compound  symmetry  case  functional  remark  result
C40 chromium disilicide  -  Ta on the Cr site (TaCr), 1 in 9  r2SCAN meta-GGA  -  unit cell dimension a 4.427 Å; unit cell dimension c 6.339 Å; ⟨d⟩ from the doped site to its 10 NNs 2.574 Å; ΔV/V (per-atom volumes) 3.166 %
WPd3Au  Cm  -  EAM (force field)  -  transverse wave speed cT in a polycrystalline solid 1.542 km/s; Debye temperature (elastic) 206.2 K
Pd3S  Cmcm, No. 63  Te on the S site (TeS), 25% Te  r2SCAN+SOC  -  density of states within about 0.4 eV of the Fermi energy 0.513 states/eV per atom
PtPdS4  P21/c  neutral S vacancy (next to 2 Pt and 1 S), 24-atom cell, from the pure elements  rVV10  -  E_f 2.78 eV
Mo14WNb  P4/mmm, No. 123  neutral Nb antisite on the Mo site (NbMo) (site 2 of 5), 32-atom cell  MS1  -  density of states within about 0.4 eV of the Fermi energy 0.524 states/eV per atom
CuIrBa2O6  I4/m, No. 87  K on the Ba site (KBa), 1 in 6  r2SCAN+D3(BJ)  not the ground state  density of states within about 0.4 eV of the Fermi energy 0.372 states/eV per atom; spin polarisation in the vicinity of the Fermi level 58.85 %; total spin moment per cell 10.81 Bohr magnetons; highest spin magnetic moment among all atomic sites 1.202 Bohr magnetons
NiLa2Sb  Pnma, No. 62  (0 1 0) surface plane, 6.7 Å film  r2SCAN meta-GGA  -  work function Φ 3.13 eV
Ga7P3As4  Imm2  Ge substituting for Ga (site 4 of 7), 1 in 14  HSE06 hybrid DFT  -  calculated largest energy gap near the Fermi level 1.159 eV; calculated energy gap between occupied and unoccupied states 0.000 eV